DFT results

| crystal | space group | system | functional | remark | result |
|---|---|---|---|---|---|
| SnZnCa(10-10) | P63/mmc | a half-occupied layer of Ca termination above ZnSn | DFT-r2SCAN | - | surface energy σ 1.01 J/m2 |
| ilmenite-type VCuO3 | R-3 | H interstitial (H_i) | DFT-HSE06 | - | (0/+) defect level above the top of the valence band 0.39 eV; (0/+) defect level below the bottom of the conduction band 1.07 eV |
| Nb3TeI7 | P3m1 | H interstitial (H_i) | r2SCAN+rVV10 with HSE06 band edges | - | (0/+) defect level above the top of the valence band 0.59 eV; (0/+) defect level below the bottom of the conduction band 0.58 eV |
| Sr2AgZn7 | P-4m2 | (112) surface, ending in 2 Zn over Sr2AgZn3 | DFT-r2SCAN | - | half the trace of the surface stress tensor (tensile positive) 0.4 N/m |
| Fe2LaGe2(103) | I4/mmm | Fe termination above Ge | DFT-r2SCAN | - | half the trace of the surface stress tensor (tensile positive) 1.0 N/m |
| ScCuS2 | P3m1 | Cu vacancy (V_Cu) | r2SCAN with HSE06 band edges | - | (-/0) defect level above the top of the valence band 0.03 eV; (-/0) defect level below the bottom of the conduction band 1.86 eV |
| ScAl3N4 | Cm | Al and Sc on each other's sites, charge: 0 | DFT-r2SCAN | - | defect formation energy E_form of a closely spaced antisite pair -0.67 eV |
| UPb2CaO6(10-1) | P21/c | O termination above O, from the bulk band edges | DFT-HSE06 | - | ionisation energy 6.17 eV |
| CdK2O2 | Pbcn | O vacancy (V_O) | r2SCAN with HSE06 band edges | further charges may be stable | number of unpaired electrons per defect of charge +2 0.00; number of unpaired electrons per defect of charge +1 1; number of unpaired electrons per defect of charge 0 0.00 |
| Ba5Se4S(001) | Immm | a half-occupied layer of BaSe termination above BaSe, BaSe and BaS, from the bulk band edges | DFT-HSE06 | - | EA 2.12 eV |
| ScY3O6 | Cmc21 | interstitial O (O_i), at the allowed chemical potentials that minimize its formation energy | r2SCAN with HSE06 band edges | - | energy of defect formation with the Fermi level at the gap centre 0.64 eV |
| Pt3MgO6 | Cmmm | F substituting for O (F_O), chemical potentials from equilibrium with the compound's decomposition products, position 4j, (x, y, z) = (0, 0.15, 0.5) | r2SCAN with HSE06 band edges | further charges may be stable | energy of defect formation with the Fermi level at the gap centre 2.20 eV |
| Fe2SrOS2(021) | Pmmn | S termination above FeO, S and Fe, from the bulk band edges | DFT-r2SCAN | - | ionisation energy 4.15 eV |
| monoclinic hafnium oxide | - | Ba substituting for Hf (Ba_Hf) | DFT-HSE06 | - | total magnetic moment in charge state -2 0 μB |
| rh-indium oxide | - | self-trapped hole (STH) | DFT-r2SCAN | - | trapping energy 0.34 eV; level position above the VBM 1.06 eV; structural distortion energy ΔE_dist 0.72 eV; activation energy for hopping 0.10 eV |
| Hf2N2Se | P63/mmc | O substituting for N (O_N) | DFT-HSE06 | - | (0/+) defect level above the top of the valence band 1.46 eV; (0/+) defect level below the bottom of the conduction band 0.01 eV |